Computed values

- Gd substituting for Al at the 180° domain wall on (10-10) in wurtzite AlN, zigzag-type IDB*, defect charge state 0, defect coverage of one per 185 Å² of wall, planar wall displacement: LDA on r2SCAN+rVV10 geometries (remark: not checked against measurements) activation energy of the single wall step that crosses the defect, taken in the easier direction 5.708 eV, barrier to the wall stepping through the defect in the less favourable direction 5.861 eV, E_a for domain-wall motion past the defect (overall, easy direction) 5.846 eV, maximum cumulative energy rise as the domain wall passes the defect, harder direction 5.861 eV, DW migration barrier, defect-free, same wall area 5.791 eV
- Y substituting for Ga at the 180° domain wall on (11-20) in wurtzite GaN, armchair inversion domain wall, charge state q = 0, areal defect density 1/(114 Å²), flat-wall motion: r2SCAN on r2SCAN+rVV10 geometries (remark: not checked against measurements) activation energy of the single wall step that crosses the defect, taken in the easier direction 1.997 eV, barrier to the wall stepping through the defect in the less favourable direction 1.997 eV, E_a for domain-wall motion past the defect (overall, easy direction) 2.380 eV, maximum cumulative energy rise as the domain wall passes the defect, harder direction 2.381 eV, DW migration barrier, defect-free, same wall area 2.256 eV
- substitutional Mg_Hf defect at the (010) 180° domain wall of Pca2_1 HfO2, tetragonal mode preserved across the wall, polar layers in registry, charge state -2, defect at (0, 0, 0) in the nonpolar parent cell, one defect per 53 Å² of wall, wall motion with O remaining inside its cation tetrahedron: r2SCAN+rVV10 (remark: not checked against measurements; uncorrected for its images' field, which can attract the wall) activation energy of the single wall step that crosses the defect, taken in the easier direction 0.166 eV, barrier to the wall stepping through the defect in the less favourable direction 0.371 eV, E_a for domain-wall motion past the defect (overall, easy direction) 0.467 eV, maximum cumulative energy rise as the domain wall passes the defect, harder direction 0.480 eV
- Cr in place of Hf at the 180° domain wall on (010) in polar orthorhombic (Pca21) Hf0.5Zr0.5O2, with the tetragonal pattern reversed and the polar layers in register, which is locally Pbca, cations ordered in planes that alternate along c, charge -1, defect at (0, 0, 0) of the non-polar parent's cell, one defect per 53 Å² of wall, wall moving with oxygen crossing the cation plane: LDA on r2SCAN+rVV10 geometries (remark: not checked against measurements; uncorrected for its images' field, which can attract the wall) activation energy of the single wall step that crosses the defect, taken in the easier direction 0.689 eV, barrier to the wall stepping through the defect in the less favourable direction 0.812 eV, E_a for domain-wall motion past the defect (overall, easy direction) 0.893 eV, maximum cumulative energy rise as the domain wall passes the defect, harder direction 0.903 eV
- substitutional Ti_Hf defect at the (010) 180° domain wall of Pca2_1 HfO2, tetragonal mode preserved across the wall, polar layers in registry, charge state 0, defect at (0, 0, 0) in the nonpolar parent cell, one defect per 53 Å² of wall, wall motion with O remaining inside its cation tetrahedron: LDA on r2SCAN+rVV10 geometries (remark: not checked against measurements; may be far too low, as this method favours a form midway through the step) activation energy of the single wall step that crosses the defect, taken in the easier direction 0.228 eV, barrier to the wall stepping through the defect in the less favourable direction 0.269 eV, DW migration barrier, defect-free, same wall area 0.191 eV
- iron–oxygen vacancy pair (Fe on the Ti site) located at the 180° (100) domain boundary in tetragonal BaTiO3, coherently strained to SrTiO3 in the ab plane, complex in the +1 charge state occupying (0.5, 0.5, 0.5) and (0.5, 0, 0.5) of the nonpolar parent structure, one every 65 Å² of wall, wall moves with no bowing or kinks allowed: r2SCAN on r2SCAN+rVV10 geometries (remark: not checked against measurements; sensitive to the k-mesh; uncorrected for its images' field, which can attract the wall) activation energy of the single wall step that crosses the defect, taken in the easier direction 0.188 eV, barrier to the wall stepping through the defect in the less favourable direction 0.188 eV, E_a for domain-wall motion past the defect (overall, easy direction) 0.319 eV, maximum cumulative energy rise as the domain wall passes the defect, harder direction 0.319 eV